Simulation summary

cubic Hf3N4 (I-43d) was studied in DFT-r2SCAN, where its ΔHf equals -1.79 eV atom⁻¹.

Within r2SCAN+rVV10, a random solid solution of HgSeTe (76.2% Te) (P3_221) is found to have a ΔHf of -0.17 eV atom⁻¹.

Ga2VO4 (Imma) was studied in DFT-r2SCAN, where its ΔHf equals -2.14 eV atom⁻¹.

Within r2SCAN+rVV10, a random solid solution of Sc2Te1.5S1.5 (Fddd) is found to have a ΔHf of -1.77 eV atom⁻¹.

Mn3FeO8 (R-3m) was studied in r2SCAN+U+rVV10, where its ΔHf equals -1.60 eV atom⁻¹.

TiTeSe4 (C2/m) was studied in r2SCAN+rVV10, where its ΔHf equals -0.63 eV atom⁻¹.

A random solid solution of Ta0.5V0.5Si2 (P6_222) was studied in DFT-r2SCAN, where its ΔHf equals -0.44 eV atom⁻¹.

Within r2SCAN+rVV10, a random solid solution of Pb0.933Cu0.067S (Fm-3m) (remark: The cell didn't keep the structure that is given, since its atoms moved up to 1.3 Å from their sites, so its values are those of a distorted form) is found to have a ΔHf of -0.61 eV atom⁻¹.